DFT results

We ran vdW-DF3-opt1 on Nb2MoPd in P4/mmm and found that its D(E) averaged from about 0.2 eV below to about 0.2 eV above EF is 0.936 states/eV per atom and its mean magnitude of the group velocity on the Fermi surface is 3.859 10⁵ m/s. We ran hybrid DFT (HSE06) on MnTiF6 in Fm-3m (+1% uniaxial strain along [111]) and found that its a-axis lattice constant is 7.958 Å, its density is 2.857 g/cc, its ⟨dNN⟩ is 1.896 Å, its minimum first-shell coordination distance d_min of Ti is 1.865 Å, its largest Ti–ligand distance in the first coordination shell is 1.865 Å and its mean lateral strain ε_lat is -0.407 %. Experimentally, unstrained MnTiF6 (VF3 type, R-3c) has a density of 3.09 g/cm³ (powder, X-ray density).